First-principles data

Within r2SCAN+SOC, the CuAgLa(100) surface (C2/m, no. 12) (d_slab = 8.1 Å) is found to have an E_vac − E_F of 2.6 eV.
YPo (Fm-3m, no. 225) was studied in DFT (r2SCAN), where its DOS near E_F (about ±0.2 eV) equals 0.671 states/eV per atom and its mean carrier speed at the Fermi energy equals 6.998 10⁵ m/s.
Ti4Zr3HfN4 (Pm, no. 6) was studied in r2SCAN+rVV10, where its DOS near E_F (about ±0.4 eV) equals 0.473 states/eV per atom.
Within r2SCAN+rVV10, a neutral Ta vacancy (next to 3 Se and 3 Te) in WTaSe2Te2 (P3m1, no. 156) (36-atom supercell, referenced to the pure elements) is found to have a defect formation enthalpy ΔH_f of 3.0 eV.
The (010) surface of FrPbSb (C2/m) (9.2 Å film) was studied in DFT (r2SCAN) (remark: doubtful: the gap is so narrow that the bands may be crossed or inverted), where its computed electronic band gap equals 0.0 eV.
Within optPBE-vdW, the RhBa3C3N3(0001) surface (P63/m, no. 176) (d_slab = 11.5 Å) (remark: doubtful: it includes the strain energy of another functional's geometry) is found to have a surface energy of 0.6 J/m2.
Within hybrid DFT (HSE06), a neutral Sn vacancy in Sn2Pd4ScMg (R-3m, no. 166) (calculated in a cell of 32 atoms) is found to have a DOS near E_F (about ±0.4 eV) of 0.341 states/eV per atom.
Within DFT (r2SCAN), Co8Al3Si5 (P1) is found to have a density of 6.478 g/cm³, an average nearest-neighbor distance ⟨d_NN⟩ of 2.294 Å, a cell parameter a of 6.243 Å, a lattice parameter b of 6.292 Å, a lattice parameter c of 6.329 Å and an average distance between Si and its 13 nearest neighbours of 2.559 Å.
the VUC2(100) surface (Pnma, no. 62) (d_slab = 5.5 Å) was studied in CHGNet 0.3.0 (machine-learned potential), where its surface energy equals 2.4 J/m2.
Cu replacing Zn (next to 4 Al and 8 Zn) in AlZn3 (P4/mmm, no. 123) (1 out of 24) was studied in DFT (r2SCAN), where its DOS near E_F (about ±0.4 eV) equals 0.278 states/eV per atom.
Within DFT (r2SCAN), Fe4Mn (Fmmm, no. 69) (remark: doubtful) is found to have an enthalpy of formation of 0.1 eV atom⁻¹.
Within DFT (r2SCAN), VCu3STe3 (R3m, no. 160) is found to have a volume of 24 Å3/atom.
Within DFT-PBEsol, a neutral interstitial Ar atom in Mn3Nb6O11 (P-3m1, no. 164) (calculated in a cell of 40 atoms) (remark: not the ground state; doubtful: the moment doesn't fit the electron count, so bands are partly filled on this k-mesh) is found to have a computed energy gap between occupied and unoccupied states of 0.000 eV.
Zn4HgS3Te2 (R3m, no. 160) was studied in DFT (r2SCAN), where its cell parameter a equals 4.097 Å, its lattice parameter c equals 50.31 Å, its density equals 5.540 g/cm³, its average nearest-neighbor distance ⟨d_NN⟩ equals 2.433 Å and its minimum interatomic distance equals 2.308 Å.
S replacing Te in Hf5Te4 (I4/m, no. 87) (1 out of 12) was studied in DFT-PBEsol, where its DOS near E_F (about ±0.4 eV) equals 0.546 states/eV per atom.
the Al5Rh4Ti(110) surface (P4/mmm, no. 123) (d_slab = 4.2 Å) was studied in HISS, where its E_vac − E_F equals 4.6 eV.
Mo replacing Zn in CZTS (I-42m, no. 121) (1 out of 5) was studied in DFT-PBEsol, where its energy of substitution equals 2.1 eV.
A neutral Co vacancy (site 6 of 7) in V3Co13 (Amm2) (32-atom cell, V-rich) was studied in MACE-MPA-0 (machine-learned potential), where its defect formation enthalpy ΔH_f equals 1.8 eV.
Within DFT (r2SCAN), the AlIn4Ti5(101) surface (P4/mmm, no. 123) (d_slab = 8.7 Å) is found to have an E_vac − E_F of 3.7 eV.
Within DFT-PBEsol, In substituting for Al in MoCuAl2 (P4/mmm) (12.5% In) is found to have a DOS near E_F (about ±0.4 eV) of 0.562 states/eV per atom, a net spin magnetisation per cell of 0.000 μB and a max. atomic spin moment m_s of 0.000 μB.
A neutral S vacancy (site 4 of 4) in ZrSnPt2S8 (P-3m1) (36-atom cell) was studied in r2SCAN+D3(BJ), where its average outward breathing displacement of the defect's nearest neighbours equals -0.013 Å and its max. displacement of host atoms equals 0.069 Å.
Within DFT-PBEsol, Ca4Cs4AsPSb2 (I4mm, no. 107) is found to have a Hill-averaged shear modulus G_H of 10.38 GPa, an aggregate Young's modulus Y (VRH) of 26.48 GPa, a highest Γ-point phonon frequency of the simulation cell of 234.2 cm-1, an alloy formation enthalpy from the P4mm parent compounds Cs2Ca2AsSb and Cs2Ca2PSb of -0.150 meV atom⁻¹, a polycrystalline Poisson's ratio ν (Hill average) of 0.275 and a longitudinal wave speed c_L in a polycrystal of 2.982 km s⁻¹.
Within MACE-MPA-0 (machine-learned potential), Ba2UCoO6 (Fm-3m) is found to have a longitudinal wave speed c_L in a polycrystal of 4.107 km s⁻¹, a v_t (polycrystal) of 1.609 km s⁻¹ and a Debye temperature from elastic constants of 219.0 K.
the Sc3La2(11-20) surface (R-3m, no. 166) (d_slab = 3.4 Å) was studied in HSEsol (remark: doubtful: it includes the strain energy of another functional's geometry), where its surface energy equals 1.1 J/m2.